{"formula": "rhombohedral ordered W₀.₂₅Mo₀.₇₅Fe₂", "sg": "R3m, No. 160", "xc": "DFT-r2SCAN", "ρλ product along the least favorable axis [×10⁻¹⁶ Ω m²]": 10.7, "transport spin polarization [%]": 11}
{"formula": "orthorhombic RbTeF₅", "sg": "Pnma, No. 62", "xc": "DFT-r2SCAN", "⟨V_Bader⟩(Rb) [Å^3]": 25.5, "⟨V_Bader⟩(Te) [Å^3]": 16.1, "⟨V_Bader⟩(F) [Å^3]": 16.0}
{"formula": "monoclinic RbKBi₂S₄", "sg": "C2, No. 5", "xc": "r2SCAN+rVV10 shifted to the HSE06 gap", "refractive index n_b at 589 nm": 2.43, "refractive index at 589 nm nearly parallel to a*": 2.62, "n at 589 nm along the indicatrix axis 3° from the crystallographic c axis": 2.96}
{"formula": "triclinic Mo₃S₄", "sg": "P1̄, No. 2", "xc": "DFT-r2SCAN", "stiffness coefficient c11 [GPa]": 254, "stiffness coefficient c12 [GPa]": 61.0, "stiffness coefficient c13 [GPa]": 74.2, "stiffness coefficient c22 [GPa]": 201, "stiffness coefficient c23 [GPa]": 77.4, "stiffness coefficient c33 [GPa]": 270}